Calculated properties

Calculations on YSc2In2N5 (R-3m, no. 166) with DFT-PBEsol yield a directional harmonic mean hole mass ⟨1/mh*⟩⁻¹ of 0.415 m0, a G_VRH of 106.5 GPa, a Hill-averaged Young's modulus of 269.1 GPa, an elastic constant C11 of 365.7 GPa and an elastic constant C12 of 113.3 GPa.